DFT results

SrAg9Sn2 in R-3m by DFT-r2SCAN -> electrons per atom (filled shells, Ag 4d) 9.9, band centre from the Fermi level (filled shells, Ag 4d) -4.87 eV, electrons per atom (filled shells, Sn 5s) 1.8, band centre from the Fermi level (filled shells, Sn 5s) -6.68 eV, electrons per atom (filled shells, Sn 5p) 2.9, band centre from the Fermi level (filled shells, Sn 5p) -2.71 eV
CrRuRhGa in F-43m by DFT-r2SCAN -> electrons per atom (filled shells, Cr 3d) 4.8, band centre from the Fermi level (filled shells, Cr 3d) -2.42 eV, electrons per atom (filled shells, Ru 4d) 7.4, band centre from the Fermi level (filled shells, Ru 4d) -2.78 eV, electrons per atom (filled shells, Rh 4d) 8.3, band centre from the Fermi level (filled shells, Rh 4d) -3.37 eV
Pt2AgGa2 in P4/mbm by DFT-r2SCAN -> electrons per atom (filled shells, Ga 4p) 2.3, band centre from the Fermi level (filled shells, Ga 4p) -4.69 eV
Zr2Ni2Sn in P4/mbm by DFT-r2SCAN -> electrons per atom (filled shells, Sn 5p) 3.0, band centre from the Fermi level (filled shells, Sn 5p) -3.46 eV
Sc5Si2Sb2 in Cmce by DFT-r2SCAN -> electrons per atom (filled shells, Sb 5p) 4.0, band centre from the Fermi level (filled shells, Sb 5p) -3.03 eV
Sr6GaRu2O12 in C2/m by DFT-r2SCAN -> electrons per atom (filled shells, O 2p) 5.1, band centre from the Fermi level (filled shells, O 2p) -3.76 eV
ScAsS3 in Pnma by r2SCAN+rVV10 -> electrons per atom (filled shells, Sc 3d) 1.6, electrons per atom (filled shells, As 4s) 1.8, band centre from the valence band top (filled shells, As 4s) -10.32 eV, electrons per atom (filled shells, As 4p) 2.6, electrons per atom (filled shells, S 3p) 4.6, band centre from the valence band top (filled shells, S 3p) -2.42 eV
Pb2CeF8 in C2/m by r2SCAN+rVV10 -> electrons per atom (filled shells, Pb 6s) 1.9, band centre from the valence band top (filled shells, Pb 6s) -4.00 eV, electrons per atom (filled shells, Pb 6p) 0.7, band centre from the valence band top (filled shells, Pb 6p) -3.40 eV, electrons per atom (filled shells, Ce 5d) 1.1, band centre from the valence band top (filled shells, Ce 5d) -3.94 eV
Li4IrTcO6 in C2 by DFT-r2SCAN -> electrons per atom (filled shells, Ir 5d) 6.9, band centre from the valence band top (filled shells, Ir 5d) -3.68 eV, electrons per atom (filled shells, Tc 4d) 4.8, band centre from the valence band top (filled shells, Tc 4d) -4.28 eV, electrons per atom (filled shells, O 2p) 5.0, band centre from the valence band top (filled shells, O 2p) -4.36 eV
Ta5WAs2 in Immm by DFT-r2SCAN -> electrons per atom (filled shells, As 4p) 3.7, band centre from the Fermi level (filled shells, As 4p) -4.41 eV
Hf2NiPdCu2Ga2 in P-4m2 by DFT-r2SCAN -> electrons per atom (filled shells, Hf 5d) 3.2, band centre from the Fermi level (filled shells, Hf 5d) -2.85 eV, electrons per atom (filled shells, Ni 3d) 8.8, band centre from the Fermi level (filled shells, Ni 3d) -2.06 eV, electrons per atom (filled shells, Pd 4d) 9.2, band centre from the Fermi level (filled shells, Pd 4d) -3.92 eV
ScFeGe in P4/nmm by DFT-r2SCAN -> electrons per atom (filled shells, Sc 3d) 1.9, band centre from the Fermi level (filled shells, Sc 3d) -1.93 eV, electrons per atom (filled shells, Fe 3d) 6.7, band centre from the Fermi level (filled shells, Fe 3d) -2.86 eV, electrons per atom (filled shells, Ge 4s) 1.4, band centre from the Fermi level (filled shells, Ge 4s) -9.11 eV